Relaxed structures from a DFT study of CoCp(CO)2 adsorbed on chlorinated rutile TiO2(110), with 2.6 terminal Cl and 2.6 bridging Cl per nm²

They can include metastable forms and reference structures, such as a clean host or a free molecule. Learned potentials proposed many of the starting structures, and made any amorphous part.

A slab (C7Cl6CoH17O77Ti36), relaxed in r2SCAN+rVV10 with the first 54 atoms held:
144
Lattice="10.9719 0 0 3.3121 10.4601 0 0 0 32" pbc="T T F"
H 0.694 0.504 5
H 3.074 2.247 5
H 5.455 3.991 5
H 7.835 5.734 5
H 10.216 7.477 5
H 12.597 9.221 5
H 6.2 1.511 5.433
O 2.484 1.582 5.391
O 4.865 3.325 5.391
H 8.581 3.255 5.433
H 10.962 4.998 5.433
O 7.245 5.068 5.391
H 2.371 6.741 5.433
O 9.626 6.812 5.391
H 4.751 8.485 5.433
O 12.007 8.555 5.391
H 7.132 10.228 5.433
O 3.415 10.299 5.391
O 6.676 0.872 6.001
O 9.057 2.615 6.001
O 11.438 4.358 6.001
O 2.846 6.102 6.001
O 5.227 7.845 6.001
O 7.608 9.588 6.001
Ti 0 0 7.27
Ti 5.486 0 7.27
O 9.032 0.152 7.27
O 4.321 1.591 7.27
Ti 2.381 1.743 7.27
Ti 7.867 1.743 7.27
O 11.413 1.895 7.27
O 6.701 3.335 7.27
Ti 4.761 3.487 7.27
Ti 10.247 3.487 7.27
O 2.821 3.639 7.27
O 9.082 5.078 7.27
Ti 1.656 5.23 7.27
Ti 7.142 5.23 7.27
O 5.202 5.382 7.27
O 11.463 6.821 7.27
Ti 4.037 6.973 7.27
Ti 9.523 6.973 7.27
O 7.583 7.125 7.27
O 2.871 8.565 7.27
Ti 6.417 8.717 7.27
Ti 11.903 8.717 7.27
O 9.963 8.869 7.27
O 5.252 10.308 7.27
O 6.676 0.872 8.538
O 9.057 2.615 8.538
O 11.438 4.358 8.538
O 2.846 6.102 8.538
O 5.227 7.845 8.538
O 7.608 9.588 8.538
O 2.42 1.745 9.297
O 4.764 3.457 9.295
O 7.163 5.217 9.274
O 9.555 6.976 9.292
O 11.905 8.701 9.284
O 3.337 10.457 9.268
Ti 5.912 4.311 10.441
Ti 13.1 9.566 10.38
O 8.628 0.71 10.531
Ti 1.289 0.921 10.48
O 10.999 2.453 10.531
O 7.137 2.752 10.545
O 2.418 4.203 10.54
O 9.504 4.49 10.539
O 4.801 5.946 10.525
Ti 8.37 6.123 10.467
O 11.894 6.247 10.538
O 7.182 7.688 10.528
O 3.299 7.992 10.531
Ti 7.612 9.587 10.529
O 5.688 9.732 10.537
Ti 6.696 0.85 10.57
O 4.765 1.01 10.571
Ti 9.073 2.62 10.55
Ti 11.463 4.346 10.587
Ti 2.86 6.095 10.554
Ti 5.236 7.832 10.648
Ti 10.69 7.793 10.642
O 9.566 9.437 10.55
Ti 3.596 2.617 10.728
O 2.381 1.722 11.84
O 4.8 3.499 11.839
O 7.163 5.219 11.767
O 9.526 6.956 11.822
O 11.931 8.721 11.831
O 3.313 10.45 11.764
O 11.463 4.358 12.497
O 2.856 6.098 12.495
O 5.234 7.839 12.539
O 7.607 9.569 12.506
O 6.715 0.872 12.58
O 9.069 2.593 12.564
Ti 7.155 5.226 13.534
Ti 3.333 10.447 13.528
Ti 7.886 1.762 13.685
Ti 11.885 8.741 13.686
O 11.414 1.866 13.819
O 6.751 3.343 13.833
Ti 10.402 3.573 13.849
O 9.076 5.067 13.822
O 5.257 5.395 13.794
Ti 3.937 6.907 13.808
O 7.571 7.083 13.817
O 2.898 8.589 13.825
Ti 6.48 8.731 13.811
O 9.981 8.855 13.828
O 5.225 10.28 13.821
O 9.074 0.154 13.855
O 4.339 1.599 13.87
O 2.856 3.602 13.867
Ti 1.695 5.237 13.945
O 11.461 6.85 13.861
Ti 8.688 10.401 13.883
Ti 2.372 1.722 14.041
Ti 4.777 3.51 13.993
Ti 9.535 6.945 14.011
O 11.475 4.374 15.03
O 2.861 6.102 15.017
O 7.587 9.559 14.997
Cl 6.679 0.788 15.647
Cl 9.118 2.647 15.648
Cl 5.236 7.821 15.668
O 12.039 8.741 15.877
Cl 4.935 3.665 16.221
Cl 9.396 6.928 16.247
Cl 2.246 1.619 16.253
C 12.449 8.231 16.848
H 11.637 5.319 17.254
H 3.284 4.996 17.747
C 12.165 5.679 18.125
Co 13.059 7.526 18.247
C 2.578 5.499 18.387
C 3.202 8.815 18.528
O 3.944 9.67 18.709
C 11.579 6.417 19.213
H 10.545 6.715 19.282
C 2.86 6.175 19.599
H 3.833 6.271 20.058
C 12.605 6.726 20.122
H 12.508 7.302 21.029

A slab (C7Cl6CoH17O77Ti36), relaxed in r2SCAN+rVV10 with the first 54 atoms held:
144
Lattice="10.9719 0 0 3.3121 10.4601 0 0 0 32" pbc="T T F"
H 0.694 0.504 5
H 3.074 2.247 5
H 5.455 3.991 5
H 7.835 5.734 5
H 10.216 7.477 5
H 12.597 9.221 5
H 6.2 1.511 5.433
O 2.484 1.582 5.391
O 4.865 3.325 5.391
H 8.581 3.255 5.433
H 10.962 4.998 5.433
O 7.245 5.068 5.391
H 2.371 6.741 5.433
O 9.626 6.812 5.391
H 4.751 8.485 5.433
O 12.007 8.555 5.391
H 7.132 10.228 5.433
O 3.415 10.299 5.391
O 6.676 0.872 6.001
O 9.057 2.615 6.001
O 11.438 4.358 6.001
O 2.846 6.102 6.001
O 5.227 7.845 6.001
O 7.608 9.588 6.001
Ti 0 0 7.27
Ti 5.486 0 7.27
O 9.032 0.152 7.27
O 4.321 1.591 7.27
Ti 2.381 1.743 7.27
Ti 7.867 1.743 7.27
O 11.413 1.895 7.27
O 6.701 3.335 7.27
Ti 4.761 3.487 7.27
Ti 10.247 3.487 7.27
O 2.821 3.639 7.27
O 9.082 5.078 7.27
Ti 1.656 5.23 7.27
Ti 7.142 5.23 7.27
O 5.202 5.382 7.27
O 11.463 6.821 7.27
Ti 4.037 6.973 7.27
Ti 9.523 6.973 7.27
O 7.583 7.125 7.27
O 2.871 8.565 7.27
Ti 6.417 8.717 7.27
Ti 11.903 8.717 7.27
O 9.963 8.869 7.27
O 5.252 10.308 7.27
O 6.676 0.872 8.538
O 9.057 2.615 8.538
O 11.438 4.358 8.538
O 2.846 6.102 8.538
O 5.227 7.845 8.538
O 7.608 9.588 8.538
O 2.419 1.745 9.297
O 4.764 3.457 9.295
O 7.163 5.217 9.274
O 9.554 6.976 9.292
O 11.905 8.701 9.284
O 3.337 10.457 9.268
Ti 5.912 4.311 10.441
Ti 13.1 9.566 10.38
O 8.628 0.71 10.531
Ti 1.289 0.921 10.48
O 10.999 2.453 10.531
O 7.137 2.752 10.545
O 2.417 4.203 10.54
O 9.504 4.49 10.539
O 4.8 5.946 10.525
Ti 8.37 6.122 10.467
O 11.894 6.247 10.538
O 7.181 7.688 10.528
O 3.299 7.992 10.531
Ti 7.612 9.586 10.529
O 5.688 9.732 10.537
Ti 6.695 0.851 10.569
O 4.765 1.01 10.571
Ti 9.073 2.618 10.55
Ti 11.463 4.347 10.587
Ti 2.86 6.095 10.553
Ti 5.236 7.832 10.648
Ti 10.69 7.794 10.642
O 9.565 9.437 10.55
Ti 3.596 2.617 10.728
O 2.38 1.722 11.84
O 4.799 3.499 11.839
O 7.162 5.219 11.768
O 9.526 6.956 11.822
O 11.931 8.721 11.831
O 3.313 10.45 11.764
O 11.462 4.358 12.497
O 2.856 6.098 12.496
O 5.233 7.839 12.54
O 7.607 9.569 12.506
O 6.715 0.872 12.58
O 9.068 2.593 12.564
Ti 7.154 5.226 13.534
Ti 3.333 10.447 13.528
Ti 7.885 1.762 13.686
Ti 11.883 8.742 13.686
O 11.413 1.866 13.819
O 6.75 3.343 13.834
Ti 10.401 3.573 13.849
O 9.076 5.067 13.821
O 5.256 5.395 13.795
Ti 3.935 6.908 13.808
O 7.57 7.083 13.818
O 2.897 8.589 13.826
Ti 6.479 8.732 13.812
O 9.98 8.855 13.828
O 5.224 10.28 13.821
O 9.073 0.154 13.855
O 4.338 1.599 13.87
O 2.855 3.602 13.867
Ti 1.694 5.237 13.945
O 11.461 6.85 13.861
Ti 8.687 10.401 13.883
Ti 2.372 1.722 14.041
Ti 4.776 3.51 13.994
Ti 9.535 6.944 14.01
O 11.475 4.373 15.029
O 2.861 6.101 15.017
O 7.587 9.559 14.998
Cl 6.679 0.789 15.647
Cl 9.117 2.647 15.648
Cl 5.235 7.822 15.669
O 12.034 8.743 15.877
Cl 4.929 3.666 16.222
Cl 9.398 6.923 16.247
Cl 2.245 1.618 16.253
C 12.439 8.236 16.852
H 11.698 5.291 17.233
H 3.335 5.029 17.808
C 12.192 5.668 18.116
Co 13.042 7.535 18.256
C 2.598 5.521 18.423
C 3.178 8.829 18.54
O 3.915 9.688 18.722
C 11.557 6.4 19.181
H 10.515 6.675 19.214
C 2.827 6.211 19.64
H 3.783 6.33 20.128
C 12.545 6.735 20.121
H 12.406 7.312 21.021

A slab (C7Cl6CoH17O77Ti36), relaxed in r2SCAN+rVV10 with the first 54 atoms held:
144
Lattice="10.9719 0 0 3.3121 10.4601 0 0 0 32" pbc="T T F"
H 0.694 0.504 5
H 3.074 2.247 5
H 5.455 3.991 5
H 7.835 5.734 5
H 10.216 7.477 5
H 12.597 9.221 5
H 6.2 1.511 5.433
O 2.484 1.582 5.391
O 4.865 3.325 5.391
H 8.581 3.255 5.433
H 10.962 4.998 5.433
O 7.245 5.068 5.391
H 2.371 6.741 5.433
O 9.626 6.812 5.391
H 4.751 8.485 5.433
O 12.007 8.555 5.391
H 7.132 10.228 5.433
O 3.415 10.299 5.391
O 6.676 0.872 6.001
O 9.057 2.615 6.001
O 11.438 4.358 6.001
O 2.846 6.102 6.001
O 5.227 7.845 6.001
O 7.608 9.588 6.001
Ti 0 0 7.27
Ti 5.486 0 7.27
O 9.032 0.152 7.27
O 4.321 1.591 7.27
Ti 2.381 1.743 7.27
Ti 7.867 1.743 7.27
O 11.413 1.895 7.27
O 6.701 3.335 7.27
Ti 4.761 3.487 7.27
Ti 10.247 3.487 7.27
O 2.821 3.639 7.27
O 9.082 5.078 7.27
Ti 1.656 5.23 7.27
Ti 7.142 5.23 7.27
O 5.202 5.382 7.27
O 11.463 6.821 7.27
Ti 4.037 6.973 7.27
Ti 9.523 6.973 7.27
O 7.583 7.125 7.27
O 2.871 8.565 7.27
Ti 6.417 8.717 7.27
Ti 11.903 8.717 7.27
O 9.963 8.869 7.27
O 5.252 10.308 7.27
O 6.676 0.872 8.538
O 9.057 2.615 8.538
O 11.438 4.358 8.538
O 2.846 6.102 8.538
O 5.227 7.845 8.538
O 7.608 9.588 8.538
O 2.419 1.745 9.297
O 4.764 3.457 9.295
O 7.163 5.217 9.274
O 9.555 6.976 9.292
O 11.905 8.7 9.284
O 3.337 10.457 9.268
Ti 5.912 4.311 10.441
Ti 13.101 9.566 10.38
O 8.628 0.71 10.531
Ti 1.29 0.92 10.48
O 10.999 2.452 10.531
O 7.137 2.752 10.545
O 2.418 4.203 10.54
O 9.504 4.489 10.539
O 4.801 5.946 10.525
Ti 8.371 6.122 10.467
O 11.894 6.247 10.538
O 7.182 7.688 10.528
O 3.299 7.991 10.531
Ti 7.612 9.587 10.529
O 5.688 9.732 10.537
Ti 6.695 0.852 10.569
O 4.765 1.01 10.571
Ti 9.074 2.618 10.55
Ti 11.463 4.347 10.587
Ti 2.859 6.095 10.553
Ti 5.237 7.831 10.648
Ti 10.689 7.795 10.642
O 9.566 9.437 10.55
Ti 3.596 2.617 10.728
O 2.381 1.722 11.84
O 4.8 3.499 11.839
O 7.163 5.219 11.768
O 9.526 6.956 11.822
O 11.931 8.721 11.831
O 3.313 10.45 11.764
O 11.463 4.358 12.497
O 2.856 6.098 12.496
O 5.234 7.838 12.54
O 7.608 9.569 12.506
O 6.715 0.872 12.58
O 9.069 2.593 12.564
Ti 7.155 5.226 13.534
Ti 3.333 10.447 13.528
Ti 7.886 1.762 13.685
Ti 11.884 8.741 13.686
O 11.414 1.866 13.819
O 6.751 3.343 13.833
Ti 10.402 3.573 13.849
O 9.077 5.067 13.822
O 5.257 5.395 13.794
Ti 3.937 6.907 13.808
O 7.571 7.083 13.819
O 2.898 8.589 13.825
Ti 6.48 8.732 13.811
O 9.981 8.855 13.829
O 5.225 10.28 13.821
O 9.074 0.154 13.855
O 4.339 1.599 13.87
O 2.856 3.602 13.867
Ti 1.695 5.237 13.945
O 11.461 6.85 13.861
Ti 8.688 10.4 13.883
Ti 2.372 1.722 14.04
Ti 4.777 3.51 13.993
Ti 9.536 6.945 14.01
O 11.475 4.373 15.03
O 2.861 6.102 15.017
O 7.588 9.559 14.998
Cl 6.679 0.789 15.647
Cl 9.118 2.647 15.648
Cl 5.236 7.821 15.669
O 12.038 8.741 15.877
Cl 4.933 3.665 16.222
Cl 9.4 6.924 16.247
Cl 2.246 1.619 16.253
C 12.451 8.235 16.849
H 11.682 5.305 17.246
H 3.325 5.016 17.78
C 12.193 5.675 18.122
Co 13.064 7.534 18.248
C 2.603 5.514 18.407
C 3.207 8.823 18.524
O 3.95 9.677 18.702
C 11.582 6.413 19.197
H 10.544 6.699 19.248
C 2.859 6.201 19.619
H 3.823 6.311 20.092
C 12.589 6.739 20.121
H 12.471 7.317 21.023

A slab (C7Cl6CoH17O77Ti36), relaxed in r2SCAN+rVV10 with the first 54 atoms held:
144
Lattice="10.9719 0 0 3.3121 10.4601 0 0 0 32" pbc="T T F"
H 0.694 0.504 5
H 3.074 2.247 5
H 5.455 3.991 5
H 7.835 5.734 5
H 10.216 7.477 5
H 12.597 9.221 5
H 6.2 1.511 5.433
O 2.484 1.582 5.391
O 4.865 3.325 5.391
H 8.581 3.255 5.433
H 10.962 4.998 5.433
O 7.245 5.068 5.391
H 2.371 6.741 5.433
O 9.626 6.812 5.391
H 4.751 8.485 5.433
O 12.007 8.555 5.391
H 7.132 10.228 5.433
O 3.415 10.299 5.391
O 6.676 0.872 6.001
O 9.057 2.615 6.001
O 11.438 4.358 6.001
O 2.846 6.102 6.001
O 5.227 7.845 6.001
O 7.608 9.588 6.001
Ti 0 0 7.27
Ti 5.486 0 7.27
O 9.032 0.152 7.27
O 4.321 1.591 7.27
Ti 2.381 1.743 7.27
Ti 7.867 1.743 7.27
O 11.413 1.895 7.27
O 6.701 3.335 7.27
Ti 4.761 3.487 7.27
Ti 10.247 3.487 7.27
O 2.821 3.639 7.27
O 9.082 5.078 7.27
Ti 1.656 5.23 7.27
Ti 7.142 5.23 7.27
O 5.202 5.382 7.27
O 11.463 6.821 7.27
Ti 4.037 6.973 7.27
Ti 9.523 6.973 7.27
O 7.583 7.125 7.27
O 2.871 8.565 7.27
Ti 6.417 8.717 7.27
Ti 11.903 8.717 7.27
O 9.963 8.869 7.27
O 5.252 10.308 7.27
O 6.676 0.872 8.538
O 9.057 2.615 8.538
O 11.438 4.358 8.538
O 2.846 6.102 8.538
O 5.227 7.845 8.538
O 7.608 9.588 8.538
O 0.027 0 9.273
O 2.414 1.745 9.303
O 4.76 3.455 9.296
O 7.164 5.22 9.277
O 9.551 6.974 9.292
O 11.907 8.704 9.284
Ti 5.907 4.31 10.442
Ti 13.105 9.573 10.376
O 8.628 0.71 10.533
Ti 1.29 0.925 10.49
O 10.998 2.453 10.538
Ti 9.071 2.623 10.545
O 7.137 2.752 10.543
O 2.417 4.204 10.544
O 9.504 4.49 10.542
O 4.8 5.947 10.526
Ti 8.362 6.122 10.475
O 11.894 6.248 10.533
O 7.182 7.688 10.533
O 3.298 7.993 10.529
O 9.567 9.439 10.547
Ti 7.611 9.592 10.523
O 5.688 9.733 10.539
Ti 6.697 0.851 10.566
O 4.764 1.01 10.571
Ti 11.463 4.348 10.586
Ti 2.857 6.098 10.552
Ti 5.235 7.833 10.641
Ti 10.679 7.789 10.623
Ti 3.598 2.62 10.732
O 2.379 1.721 11.849
O 4.799 3.5 11.836
O 7.165 5.212 11.767
O 9.535 6.963 11.822
O 11.931 8.717 11.831
O 14.276 10.446 11.78
O 11.464 4.368 12.5
O 2.849 6.108 12.496
O 5.226 7.844 12.536
O 7.617 9.575 12.503
O 6.716 0.874 12.582
O 9.064 2.589 12.568
Ti 7.159 5.224 13.533
Ti 3.328 10.453 13.546
Ti 7.89 1.755 13.687
Ti 11.904 8.719 13.654
O 11.402 1.864 13.831
O 6.742 3.346 13.842
Ti 10.404 3.581 13.849
O 9.081 5.075 13.814
O 5.26 5.394 13.781
Ti 3.941 6.902 13.804
O 7.577 7.087 13.794
Ti 6.475 8.74 13.797
O 5.217 10.274 13.82
O 9.058 0.147 13.893
O 4.335 1.602 13.876
O 2.849 3.597 13.864
O 11.469 6.861 13.904
O 2.883 8.586 13.866
O 9.996 8.867 13.865
Ti 8.688 10.4 13.885
Ti 2.38 1.729 14.034
Ti 4.785 3.516 14.023
Ti 1.699 5.232 13.956
Ti 9.523 6.955 14.024
O 11.474 4.373 15.032
O 2.888 6.081 15.015
O 7.585 9.559 14.993
Cl 5.287 7.785 15.646
Cl 6.653 0.827 15.663
Cl 9.084 2.705 15.651
H 11.173 8.959 16.071
Cl 2.241 1.595 16.25
Cl 4.878 3.707 16.233
Cl 9.345 6.91 16.249
C 12.147 8.789 16.515
H 9.704 0.391 16.641
C 13.078 9.805 16.901
H 12.044 6.643 17.123
C 12.561 7.589 17.16
C 3.129 9.207 17.706
C 2.806 7.846 17.87
H 3.979 9.722 18.125
H 3.363 7.12 18.441
Co 12.202 9.037 18.58
C 8.488 0.068 19.354
C 11.313 8.082 19.71
O 8.221 1.063 19.856
O 10.718 7.442 20.452

A slab (C7Cl6CoH17O77Ti36), relaxed in r2SCAN+rVV10 with the first 54 atoms held:
144
Lattice="10.9719 0 0 3.3121 10.4601 0 0 0 32" pbc="T T F"
H 0.694 0.504 5
H 3.074 2.247 5
H 5.455 3.991 5
H 7.835 5.734 5
H 10.216 7.477 5
H 12.597 9.221 5
H 6.2 1.511 5.433
O 2.484 1.582 5.391
O 4.865 3.325 5.391
H 8.581 3.255 5.433
H 10.962 4.998 5.433
O 7.245 5.068 5.391
H 2.371 6.741 5.433
O 9.626 6.812 5.391
H 4.751 8.485 5.433
O 12.007 8.555 5.391
H 7.132 10.228 5.433
O 3.415 10.299 5.391
O 6.676 0.872 6.001
O 9.057 2.615 6.001
O 11.438 4.358 6.001
O 2.846 6.102 6.001
O 5.227 7.845 6.001
O 7.608 9.588 6.001
Ti 0 0 7.27
Ti 5.486 0 7.27
O 9.032 0.152 7.27
O 4.321 1.591 7.27
Ti 2.381 1.743 7.27
Ti 7.867 1.743 7.27
O 11.413 1.895 7.27
O 6.701 3.335 7.27
Ti 4.761 3.487 7.27
Ti 10.247 3.487 7.27
O 2.821 3.639 7.27
O 9.082 5.078 7.27
Ti 1.656 5.23 7.27
Ti 7.142 5.23 7.27
O 5.202 5.382 7.27
O 11.463 6.821 7.27
Ti 4.037 6.973 7.27
Ti 9.523 6.973 7.27
O 7.583 7.125 7.27
O 2.871 8.565 7.27
Ti 6.417 8.717 7.27
Ti 11.903 8.717 7.27
O 9.963 8.869 7.27
O 5.252 10.308 7.27
O 6.676 0.872 8.538
O 9.057 2.615 8.538
O 11.438 4.358 8.538
O 2.846 6.102 8.538
O 5.227 7.845 8.538
O 7.608 9.588 8.538
O 2.42 1.745 9.297
O 4.764 3.457 9.295
O 7.163 5.217 9.274
O 9.555 6.976 9.292
O 11.905 8.7 9.284
O 3.337 10.457 9.268
Ti 5.911 4.312 10.441
Ti 13.1 9.567 10.38
O 8.628 0.71 10.531
Ti 1.291 0.919 10.48
O 11 2.452 10.531
O 7.137 2.752 10.545
O 2.418 4.203 10.54
O 9.505 4.489 10.539
O 4.801 5.946 10.524
Ti 8.372 6.121 10.467
O 11.894 6.246 10.538
O 7.182 7.688 10.528
O 3.299 7.992 10.531
Ti 7.614 9.585 10.529
O 5.688 9.731 10.537
Ti 6.694 0.853 10.569
O 4.765 1.009 10.571
Ti 9.073 2.618 10.55
Ti 11.465 4.345 10.587
Ti 2.859 6.097 10.553
Ti 5.237 7.832 10.648
Ti 10.69 7.794 10.642
O 9.566 9.437 10.55
Ti 3.596 2.617 10.728
O 2.381 1.722 11.84
O 4.8 3.499 11.839
O 7.163 5.219 11.768
O 9.527 6.955 11.822
O 11.931 8.721 11.831
O 3.314 10.45 11.764
O 11.463 4.358 12.497
O 2.857 6.098 12.496
O 5.234 7.838 12.54
O 7.608 9.568 12.506
O 6.716 0.872 12.58
O 9.069 2.593 12.564
Ti 7.155 5.226 13.534
Ti 3.334 10.447 13.527
Ti 7.886 1.762 13.685
Ti 11.884 8.741 13.685
O 11.414 1.866 13.819
O 6.752 3.343 13.833
Ti 10.403 3.573 13.849
O 9.077 5.067 13.822
O 5.257 5.395 13.795
Ti 3.937 6.907 13.808
O 7.572 7.083 13.82
O 2.898 8.589 13.825
Ti 6.481 8.731 13.811
O 9.981 8.854 13.829
O 5.225 10.279 13.821
O 9.074 0.154 13.854
O 4.339 1.599 13.869
O 2.856 3.602 13.867
Ti 1.695 5.237 13.945
O 11.462 6.85 13.86
Ti 8.688 10.4 13.883
Ti 2.373 1.721 14.04
Ti 4.777 3.509 13.992
Ti 9.537 6.944 14.012
O 11.475 4.373 15.03
O 2.862 6.102 15.017
O 7.588 9.559 14.998
Cl 6.68 0.788 15.647
Cl 9.118 2.647 15.648
Cl 5.236 7.821 15.669
O 12.035 8.745 15.876
Cl 4.935 3.663 16.221
Cl 9.404 6.922 16.248
Cl 2.246 1.619 16.253
C 12.455 8.245 16.848
H 11.709 5.313 17.248
H 3.356 5.043 17.77
C 12.221 5.686 18.123
Co 13.078 7.551 18.246
C 2.633 5.535 18.401
C 3.211 8.85 18.519
O 3.947 9.711 18.694
C 11.609 6.418 19.202
H 10.569 6.696 19.258
C 2.889 6.223 19.613
H 3.855 6.34 20.081
C 12.618 6.751 20.121
H 12.5 7.328 21.024

A slab (C7Cl6CoH17O77Ti36), relaxed in r2SCAN+rVV10 with the first 54 atoms held:
144
Lattice="10.9719 0 0 3.3121 10.4601 0 0 0 32" pbc="T T F"
H 0.694 0.504 5
H 3.074 2.247 5
H 5.455 3.991 5
H 7.835 5.734 5
H 10.216 7.477 5
H 12.597 9.221 5
H 6.2 1.511 5.433
O 2.484 1.582 5.391
O 4.865 3.325 5.391
H 8.581 3.255 5.433
H 10.962 4.998 5.433
O 7.245 5.068 5.391
H 2.371 6.741 5.433
O 9.626 6.812 5.391
H 4.751 8.485 5.433
O 12.007 8.555 5.391
H 7.132 10.228 5.433
O 3.415 10.299 5.391
O 6.676 0.872 6.001
O 9.057 2.615 6.001
O 11.438 4.358 6.001
O 2.846 6.102 6.001
O 5.227 7.845 6.001
O 7.608 9.588 6.001
Ti 0 0 7.27
Ti 5.486 0 7.27
O 9.032 0.152 7.27
O 4.321 1.591 7.27
Ti 2.381 1.743 7.27
Ti 7.867 1.743 7.27
O 11.413 1.895 7.27
O 6.701 3.335 7.27
Ti 4.761 3.487 7.27
Ti 10.247 3.487 7.27
O 2.821 3.639 7.27
O 9.082 5.078 7.27
Ti 1.656 5.23 7.27
Ti 7.142 5.23 7.27
O 5.202 5.382 7.27
O 11.463 6.821 7.27
Ti 4.037 6.973 7.27
Ti 9.523 6.973 7.27
O 7.583 7.125 7.27
O 2.871 8.565 7.27
Ti 6.417 8.717 7.27
Ti 11.903 8.717 7.27
O 9.963 8.869 7.27
O 5.252 10.308 7.27
O 6.676 0.872 8.538
O 9.057 2.615 8.538
O 11.438 4.358 8.538
O 2.846 6.102 8.538
O 5.227 7.845 8.538
O 7.608 9.588 8.538
O 2.42 1.745 9.297
O 4.764 3.457 9.295
O 7.163 5.217 9.274
O 9.555 6.976 9.292
O 11.905 8.7 9.284
O 3.337 10.457 9.268
Ti 5.912 4.311 10.441
Ti 13.1 9.566 10.38
O 8.628 0.71 10.531
Ti 1.289 0.921 10.48
O 10.999 2.453 10.531
O 7.137 2.752 10.545
O 2.418 4.203 10.54
O 9.504 4.489 10.539
O 4.801 5.946 10.525
Ti 8.37 6.122 10.467
O 11.894 6.247 10.538
O 7.182 7.688 10.528
O 3.299 7.991 10.531
Ti 7.612 9.587 10.529
O 5.688 9.731 10.537
Ti 6.696 0.851 10.569
O 4.765 1.01 10.571
Ti 9.073 2.619 10.55
Ti 11.463 4.347 10.587
Ti 2.86 6.095 10.553
Ti 5.236 7.832 10.648
Ti 10.69 7.794 10.642
O 9.566 9.437 10.55
Ti 3.596 2.617 10.728
O 2.381 1.722 11.84
O 4.799 3.499 11.839
O 7.163 5.22 11.768
O 9.527 6.955 11.822
O 11.931 8.721 11.831
O 3.313 10.449 11.764
O 11.463 4.358 12.498
O 2.857 6.098 12.496
O 5.234 7.838 12.54
O 7.607 9.568 12.506
O 6.715 0.872 12.58
O 9.069 2.594 12.564
Ti 7.154 5.226 13.535
Ti 3.333 10.447 13.527
Ti 7.886 1.762 13.685
Ti 11.884 8.742 13.685
O 11.414 1.866 13.818
O 6.751 3.343 13.833
Ti 10.402 3.572 13.849
O 9.077 5.067 13.822
O 5.256 5.395 13.795
Ti 3.936 6.908 13.808
O 7.572 7.083 13.82
O 2.898 8.589 13.825
Ti 6.48 8.732 13.812
O 9.981 8.854 13.828
O 5.225 10.279 13.821
O 9.074 0.154 13.854
O 4.339 1.599 13.869
O 2.855 3.602 13.867
Ti 1.694 5.237 13.946
O 11.462 6.851 13.861
Ti 8.687 10.4 13.883
Ti 2.373 1.722 14.04
Ti 4.776 3.51 13.992
Ti 9.536 6.944 14.011
O 11.475 4.373 15.03
O 2.861 6.102 15.018
O 7.587 9.559 14.998
Cl 6.679 0.789 15.647
Cl 9.118 2.646 15.648
Cl 5.236 7.821 15.669
O 12.034 8.747 15.875
Cl 4.932 3.663 16.221
Cl 9.405 6.921 16.248
Cl 2.245 1.616 16.252
C 12.455 8.257 16.851
H 11.728 5.327 17.256
H 3.38 5.082 17.774
C 12.238 5.704 18.13
Co 13.077 7.576 18.256
C 2.653 5.566 18.407
C 3.189 8.891 18.535
O 3.912 9.761 18.716
C 11.621 6.427 19.212
H 10.578 6.695 19.269
C 2.904 6.253 19.62
H 3.869 6.378 20.087
C 12.628 6.768 20.129
H 12.506 7.343 21.033
